First-principles data

CsKOsO4 (I-4, No. 82)
functional: r2SCAN+D3(BJ)
me*: 3.55 m₀

TlGeSbBr6 (P312)
functional: OFR2
me*: 0.52 m₀

CuZn2AlSe4 (I-42m, No. 121)
functional: r²SCAN
me*: 0.14 m₀

SrZnSi2N4 (I-4, No. 82)
functional: vdW-DF
me*: 0.35 m₀

Sc2Hf2O7 (Fd-3m)
functional: HSE
me*: 0.66 m₀

Li2AcBSe3S (Cm)
functional: r²SCAN
me*: 0.42 m₀

RbK3Na2P2 (P3m1)
functional: r2SCAN-L
me*: 0.16 m₀

CsGaBr3 (P-1, No. 2)
functional: GGA-PBEsol
me*: 0.72 m₀

Ca2Cd2AsS2Cl (Imm2, No. 44)
functional: OFR2
me*: 0.19 m₀

GaAl3SbAs3 (P3m1, No. 156)
functional: TASK
me*: 0.13 m₀

CsLiZnTe2 (I-4m2, No. 119)
functional: HLE16
me*: 0.32 m₀

CdAlNO (Pmc21, No. 26)
functional: MVS
me*: 0.25 m₀